Calculated properties

α-quartz SiO2 (10-10) slab, vicinal silanol coverage 7.6 nm⁻², etch step (*O)SiF3 + HF(g) → *OH + SiF4(g) (HF breaking the last Si-O back bond, with a neighbouring group of the surface as the proton's relay; once the site has reacted with 2 HF), simulation cell of 1.31 nm² | r2SCAN+rVV10 (remark: other bonds change too) | zero-point vibrational energy (ZPVE) correction to the reaction energy, with reactants and products at infinite separation 0.07 eV
(-111) facet of monoclinic HfO2, bare before replacement of O by 2 F at 0.8 nm⁻², recoil ejection of HfF from the surface, single trajectory, E_recoil = 22.75 eV, HfF with its bridging ligands kicked collectively along the outward normal, 6 Hf–O + 2 F–Hf bonds to the surface, Hf depth 1.59 Å below the top atom, cell area 1.31 nm², 0 K, leaving fragment = kicked atoms + ligands still attached − any lost | r2SCAN molecular dynamics (remark: may be off, as the trajectory didn't conserve energy well) | fragment magnetic moment from atomic-sphere integration, t = 101.75 fs 0.00 Bohr magnetons | fragment magnetic moment from atomic-sphere integration, t = 127.65 fs 0.00 Bohr magnetons | fragment magnetic moment from atomic-sphere integration, t = 153.57 fs 0.00 Bohr magnetons | fragment magnetic moment from atomic-sphere integration, t = 183.97 fs 0.00 Bohr magnetons | fragment magnetic moment from atomic-sphere integration, t = 218.18 fs 0.00 Bohr magnetons | fragment magnetic moment from atomic-sphere integration, t = 256.99 fs 0.00 Bohr magnetons